Computed values

## MgCd4O5 [I4/mmm]
r²SCAN results
single-crystal elastic constant C11: 233 GPa
single-crystal elastic constant C12: 107 GPa
single-crystal elastic constant C13: 110 GPa
single-crystal elastic constant C33: 225 GPa
single-crystal elastic constant C44: 59.5 GPa
single-crystal elastic constant C66: 56.1 GPa